{"compound": "EuAl2Ge2", "space_group": "P-3m1", "method": "DFT (r2SCAN)", "450 nm reflectance [%]": 48, "550 nm reflectance [%]": 41, "633 nm reflectance [%]": 41, "650 nm reflectance [%]": 41}
{"compound": "Rb2Sb4O11", "space_group": "C2/m", "method": "r2SCAN shifted to the HSE06 gap", "n (λ = 589 nm, E at 20° to c)": 1.77, "index of refraction for b-polarized light (589 nm)": 1.78, "RI at 589 nm (vibration direction 26° from a)": 1.81}
{"compound": "C8H12N6O4", "space_group": "P2_1/c", "method": "r2SCAN+rVV10 shifted to the HSE06 gap", "n(0)": 1.62, "electronic contribution to the dielectric constant": 2.61, "589 nm refractive index": 1.63, "long-wavelength birefringence": 0.234, "Δn(589 nm)": 0.246, "Abbe's number": 50}
{"compound": "NdAl3Br12", "space_group": "P3121", "method": "r2SCAN+rVV10", "remark": "4f levels left out", "E_hull [meV/atom]": 11, "volumetric mass density [g/cc]": 3.52}